DFT results

With r2SCAN on HSE06 geometries, we obtain for interstitial O in bixbyite In2O3 (space group Ia-3) (charge -1, spin 1/2, about C1 symmetry, nucleus: In with 7 O at 2.18 to 2.43 Å, 2.43 Å from the atom with the most spin) (remark: this charge is never the stable one; the isotropic part lacks core polarization) an isotropic ¹¹⁵In hyperfine coupling a of -45.5 MHz and an axial ¹¹⁵In hyperfine coupling b (A∥ = a + 2b) of -1.05 MHz.
With HSE06, we obtain for a vacancy of Ga next to interstitial H in InGaZnO4 (space group P2/m) (Ga and Zn ordered in rows, charge -1, spin 1/2, about C1 symmetry, nucleus: In with 6 O at 2.12 to 2.26 Å, 4.76 Å from the atom with the most spin) (remark: this charge is never the stable one; the isotropic part lacks core polarization) an isotropic ¹¹⁵In hyperfine coupling a of -12.3 MHz and an axial ¹¹⁵In hyperfine coupling b (A∥ = a + 2b) of 0.38 MHz.
With DD-PBE0 on HSE06 geometries, we obtain for an O dopant on a P site (O_P) in ZB InP (charge 0, spin 1/2, about Td symmetry, nucleus: In with 1 O at 2.31 Å and 3 P at 2.58 to 2.59 Å, 2.31 Å from the atom with the most spin, mean of 4 alike) (remark: the isotropic part lacks core polarization) an isotropic ¹¹⁵In hyperfine coupling a of 779 MHz and an axial ¹¹⁵In hyperfine coupling b (A∥ = a + 2b) of 24.3 MHz.